LAK gives Ta2Nb2C5 in Cm (remark: doubtful: it includes the strain energy of another functional's geometry) an alloy formation enthalpy from the I4/m parent compounds Ta4C5 and Nb4C5 of 0.915 meV/atom.